When AsCuHfSi in No. 129 is calculated with r2SCAN, the DOS at E$_F$ is 0.15 per eV per atom.

We ran r2SCAN on Ca$_2$Pt$_7$ in No. 166 and found that its DOS at E$_F$ is 0.45 per eV per atom.

We ran r2SCAN on Fe$_2$Rh$_9$Zn in No. 123 and found that its DOS at E$_F$ is 0.88 per eV per atom.

When CoIrP in No. 216 is calculated with r2SCAN, the DOS at E$_F$ is 0.35 per eV per atom.

When Ti$_3$Zn$_4$ in No. 148 is calculated with r2SCAN, the DOS at E$_F$ is 0.56 per eV per atom.

We ran r2SCAN on IrPt$_2$Sc$_4$ in No. 166 and found that its DOS at E$_F$ is 0.37 per eV per atom.

We ran r2SCAN on Y2C2F in C2/c and found that its DOS at E$_F$ is 0.24 per eV per atom.

We ran r2SCAN on ScRuSn in Cmcm and found that its DOS at E$_F$ is 0.52 per eV per atom.

When CuGa$_2$In in No. 63 is calculated with r2SCAN, the DOS at E$_F$ is 0.37 per eV per atom.

When Co$_4$NbRu in No. 216 is calculated with r2SCAN, the DOS at E$_F$ is 0.71 per eV per atom.

We ran r2SCAN on Zr9Mo4Fe in P63/mmc and found that its DOS at E$_F$ is 0.94 per eV per atom.

When BiTiS2 in R-3m is calculated with r2SCAN, the DOS at E$_F$ is 0.55 per eV per atom.

We ran r2SCAN on Ag$_4$AlBa in No. 187 and found that its DOS at E$_F$ is 0.48 per eV per atom.

We ran r2SCAN on CGe$_2$La$_4$ in No. 64 and found that its DOS at E$_F$ is 0.077 per eV per atom.

When Ca2Pt8P in Amm2 is calculated with r2SCAN, the DOS at E$_F$ is 0.39 per eV per atom.

When CoGa in P21 is calculated with r2SCAN, the DOS at E$_F$ is 0.55 per eV per atom.